We ran GGA-PBE on Sn substituting for Sb (site 3 of 4) in a sheet of Sb4S3SeTe2 (1 in 16) (remark: doubtful) and found that its conduction band minimum below the vacuum level is 4.9 eV. We ran HSEsol on a two-dimensional crystal of 2H-WTe2 (P6_3/mmc, no. 194) (3L) and found that its conduction band minimum below the vacuum level is 3.7 eV. When a (110)-oriented surface of MgCO3 (Pnma, no. 62) (9.4 Å thick film) is calculated with HSE, the conduction band minimum below the vacuum level is 2.1 eV. When a (010)-oriented surface of indium gallium arsenide In5GaAs6 (Cm, no. 8) (6.5 Å thick film) is calculated with LDA, the conduction band minimum below the vacuum level is 4.5 eV. When a (101)-oriented surface of Bi2O2Se (I4/mmm, no. 139) (11.2 Å thick film) is calculated with GGA-PBEsol, the conduction band minimum below the vacuum level is 3.2 eV. We ran TPSS on a (110)-oriented surface of thortveitite-type Cd2V2O7 (11.1 Å thick film) and found that its conduction band minimum below the vacuum level is 4.5 eV. When a (100)-oriented surface of Sn3Se2Te (Immm, no. 71) (8.7 Å thick film) is calculated with TPSS, the conduction band minimum below the vacuum level is 3.8 eV. Measurements on AlN (P63mc) find an electron affinity of 1.9 eV. We ran GGA-PBEsol on a (10-10)-oriented surface of wurtzite AlN (13.5 Å thick film) and found that its conduction band minimum below the vacuum level is 3.0 eV. We ran PBE+D3(BJ) on a two-dimensional crystal of SrSbSe3 (R-3, no. 148) (2L) and found that its conduction band minimum below the vacuum level is 4.6 eV. As measured, ZrO2 (phase not stated) has an electron affinity of 2.5 eV. We ran GGA-PBE on a (110)-oriented surface of anatase-type ZrO2 (I4_1/amd, no. 141) (8.5 Å thick film) and found that its conduction band minimum below the vacuum level is 2.7 eV. When a (001)-oriented surface of alpha-cristobalite GeO2 (9.0 Å thick film) is calculated with GGA-PBEsol, the conduction band minimum below the vacuum level is 5.9 eV. We ran LDA on a two-dimensional crystal of zinc iodide ZnI2 (P4_2/nmc, no. 137) (3L) and found that its conduction band minimum below the vacuum level is 3.6 eV.